Simulation summary

Calculations on Ag2BiCa4S8Sb [C2/m, #12] with PBEsol (remark: doubtful: the cell and its end members may not have kept one structure) yield a mixing enthalpy with respect to P2/m Ca2AgBiS4 and P2/m Ca2AgSbS4 of 0.646 meV/atom.